First-principles data

## a-In2O3, In atom (bonded to 4 O at 2.03 to 2.14 Å), pristine, quenched model 3
HSE06 on r2SCAN geometries results
remark: such values missed their lab check, which had only other elements; a learned potential made the glass
¹¹⁵In NMR quadrupolar coupling parameter C_Q: -325 MHz

## a-In–Ga–Zn–O with cation ratio In:Ga:Zn = 4:2:3, In atom (bonded to 6 O at 2.10 to 2.32 Å) (the lower in coupling of 2 such), pristine, quenched model 5
r2SCAN with semicore states results
remark: such values missed their lab check, which had only other elements; a learned potential made the glass
¹¹⁵In NMR quadrupolar coupling parameter C_Q: -211 MHz

## a-In–Ga–Zn–O with cation ratio In:Ga:Zn = 3:1:1, In atom (bonded to 5 O at 2.09 to 2.28 Å), pristine, quenched model 3
r²SCAN results
remark: such values missed their lab check, which had only other elements; a learned potential made the glass
¹¹⁵In NMR quadrupolar coupling parameter C_Q: -138 MHz
EFG asymmetry parameter η: 0.20

## amorphous In-Zn-O with In:Zn = 1:1, In atom (bonded to 6 O at 2.11 to 2.36 Å), pristine, quenched model 3
r²SCAN results
remark: such values missed their lab check, which had only other elements; a learned potential made the glass
¹¹⁵In NMR quadrupolar coupling parameter C_Q: 204 MHz
EFG asymmetry parameter η: 0.32

## amorphous InGaZnO4, In atom (bonded to 5 O at 2.06 to 2.17 Å), defect-free, quenched sample 4
r2SCAN with semicore states results
remark: such values missed their lab check, which had only other elements; a learned potential made the glass
¹¹⁵In NMR quadrupolar coupling parameter C_Q: -150 MHz

## a-In–Ga–Zn–O with cation ratio In:Ga:Zn = 4:1:1, In atom (bonded to 5 O; 3.81 Å from the defect) at interstitial H (charge -1; as H on metal; nearest metals Zn at 1.7 Å, In at 2.1 Å, Ga at 2.2 Å, In at 3.2 Å and In at 3.7 Å)
HSE06 on r2SCAN geometries results
remark: such values missed their lab check, which had only other elements; a learned potential made the glass; usually not the lowest form at this charge; includes a lasting rearrangement of the glass
¹¹⁵In NMR quadrupolar coupling parameter C_Q: -411 MHz

## amorphous In-Ga-Zn oxide (In:Ga:Zn = 2:1:1), In atom (bonded to 5 O; 3.78 Å from the defect) at an O vacancy holding one H (charge -1; as H on metal; the missing O was bonded to 1 Ga and 2 Zn; nearest metals Zn at 1.6 Å, Ga at 1.6 Å, Zn at 2.2 Å, Zn at 2.6 Å and In at 3.3 Å)
r²SCAN results
remark: such values missed their lab check, which had only other elements; a learned potential made the glass; the structure isn't a minimum in HSE06; it may ionize in a larger cell; metals trap two of the electrons, and in HSE06 such forms are almost never as stable as charge +1
¹¹⁵In NMR quadrupolar coupling parameter C_Q: 236 MHz
EFG asymmetry parameter η: 0.67

## a-In–Ga–Zn–O with cation ratio In:Ga:Zn = 5:1:3, In atom (bonded to 6 O; 3.64 Å from the defect) at an O vacancy holding one H (charge +1; as H on metal; the missing O was bonded to 3 In and 1 Zn; nearest metals Zn at 1.6 Å, In at 2.1 Å, In at 2.6 Å, Zn at 3.0 Å and In at 3.0 Å)
LAK on r2SCAN geometries results
remark: such values missed their lab check, which had only other elements; a learned potential made the glass
¹¹⁵In NMR quadrupolar coupling parameter C_Q: 202 MHz

## a-In–Ga–Zn–O with cation ratio In:Ga:Zn = 10:1:1, In atom (bonded to 5 O; 3.52 Å from the defect) (the higher in coupling of 2 such) at an O vacancy holding two H (charge 0; as two H on metals; the missing O was bonded to 2 In, 1 Ga and 1 Zn; nearest metals Ga at 2.2 Å, Zn at 2.2 Å, In at 2.2 Å, In at 2.3 Å and In at 3.6 Å)
LAK on r2SCAN geometries results
remark: such values missed their lab check, which had only other elements; a learned potential made the glass; the sign means little, as η is near 1
¹¹⁵In NMR quadrupolar coupling parameter C_Q: 146 MHz

## a-In–Ga–Zn–O with cation ratio In:Ga:Zn = 1:1:2, In atom (bonded to 5 O and 1 H; to 5 O without the defect; 2.06 Å from the defect) at an O vacancy holding one H (charge -1; as H on metal; the missing O was bonded to 1 In, 1 Ga and 2 Zn; nearest metals Zn at 2.0 Å, Ga at 2.0 Å, In at 2.1 Å, Zn at 2.3 Å and Zn at 3.4 Å)
LAK on r2SCAN geometries results
remark: such values missed their lab check, which had only other elements; a learned potential made the glass; it may ionize in a larger cell; metals trap two of the electrons, and in HSE06 such forms are almost never as stable as charge +1
¹¹⁵In NMR quadrupolar coupling parameter C_Q: -207 MHz

## a-In–Ga–Zn–O with cation ratio In:Ga:Zn = 3:1:2, In atom (bonded to 5 O; 2.64 Å from the defect) at an O vacancy holding one H (charge +1; as H on metal; the missing O was bonded to 3 In; nearest metals In at 2.1 Å, In at 2.2 Å, In at 2.6 Å, Zn at 3.3 Å and Zn at 3.5 Å)
HSE06 on r2SCAN geometries results
remark: such values missed their lab check, which had only other elements; a learned potential made the glass
¹¹⁵In NMR quadrupolar coupling parameter C_Q: -204 MHz

## amorphous In-Ga-O with In:Ga = 3:1, In atom (bonded to 5 O at 2.06 to 2.24 Å), pristine, quenched model 2
HSE06 on r2SCAN geometries results
remark: such values missed their lab check, which had only other elements; a learned potential made the glass
¹¹⁵In NMR quadrupolar coupling parameter C_Q: -152 MHz